Simulation summary

formula  space group  system  theory  remark  ²⁹Si HFC Axx (principal value of smallest magnitude) [MHz]  median-magnitude eigenvalue of A(²⁹Si) [MHz]  silicon-29 hyperfine interaction along the principal axis of strongest coupling [MHz]
Si-I  -  complex formed by a substitutional boron atom and a substitutional sulfur atom, charge 0, spin 1/2, about C3v symmetry, nucleus: Si with 4 Si at 2.36 Å, 9.33 Å from the atom with the most spin, mean of 3 alike  hybrid DFT (HSE06)  probably depends on the cell's size; rough, as it's sensitive to the k-mesh; the isotropic part lacks core polarization  -16.6  -16.9  -17.2
β-SiC  -  nitrogen interstitial defect, 3C polytype, charge 0, spin 1/2, about C2v symmetry, nucleus: Si with 1 N at 1.70 Å and 3 C at 1.85 to 1.90 Å, 2.52 Å from the atom with the most spin, mean of 2 alike  hybrid DFT (HSE06)  the isotropic part lacks core polarization  -71.1  -71.4  -84.9
β-Si3N4  P63/m, No. 176  substitutional arsenic on the silicon site, charge -2, spin 1/2, about C1 symmetry, nucleus: Si with 4 N at 1.70 to 1.75 Å, 2.7 Å from the atom with the most spin  hybrid DFT (HSE06)  this charge is never the stable one; the isotropic part lacks core polarization  -11.9  -12.7  -16.5
low quartz (SiO2)  -  complex formed by substitutional magnesium on the silicon site and substitutional nitrogen on the oxygen site, charge 0, spin 1/2, about C1 symmetry, nucleus: Si with 4 O at 1.60 to 1.71 Å, 2.87 Å from the atom with the most spin  hybrid DFT (HSE06)  the isotropic part lacks core polarization  -1.48  -1.94  -7.99